First-principles data

HISS run on near-interface Ge_Ga with added H in a-SiO2/a-InGaZnO4 (model 2), distance from interface 1 into the amorphous InGaZnO4: 4.1 Å (remark: one site in one model; shallow levels aren't counted) finished: thermodynamically stable charge state for all Fermi levels in the gap of amorphous InGaZnO4 = 2 e
DFT-r2SCAN run on Sn substituting for Ga, with F added, near the a-Al2O3/a-InGaZnO4 interface, distance from interface 1 into the amorphous InGaZnO4: 6.9 Å (remark: one site in one model; shallow levels aren't counted; includes a wider rearrangement of the stack) finished: thermodynamically stable charge state for all Fermi levels in the gap of amorphous InGaZnO4 = 0.00 e